First-principles data

r2SCAN predicts that a Ga atom (bonded to 5 O; 2.64 Å from the defect) at an O vacancy holding one H (charge -1; as H on metal; the missing O was bonded to 2 Ga and 1 Zn; nearest metals Ga at 1.2 Å, Ga at 1.7 Å, Zn at 2.7 Å, Ga at 3.5 Å and Zn at 3.6 Å) in gallium zinc oxide (amorphous, 1 Ga per 1 Zn) (remark: not checked against measurements; a learned potential made the glass; metals trap two of the electrons; without the cell's charged background, about 0.2 eV higher per unit of positive charge; with the core hole its sign may differ) has an initial-state Ga 1s binding-energy shift (relative to its element's mean in the defect-free film) of 0.08 eV and an initial-state Ga 1s binding-energy shift (relative to the same atom without the defect) of 0.07 eV.
r2SCAN predicts that a Ga atom (bonded to 4 O; 3.53 Å from the defect) at an O vacancy with one H 3.4 Å away (charge +1; as H on metal; the missing O was bonded to 1 In and 3 Ga; the metals nearest to the vacant site are Ga at 1.8 Å, Ga at 2.0 Å, Ga at 2.2 Å, In at 2.7 Å and Ga at 3.3 Å) in indium gallium oxide (amorphous, 1 In per 2 Ga) (remark: not checked against measurements; a learned potential made the glass; without the cell's charged background, about 0.2 eV higher per unit of positive charge; with the core hole its sign may differ) has an initial-state Ga 1s binding-energy shift (relative to its element's mean in the defect-free film) of 0.19 eV and an initial-state Ga 1s binding-energy shift (relative to the same atom without the defect) of 0.04 eV.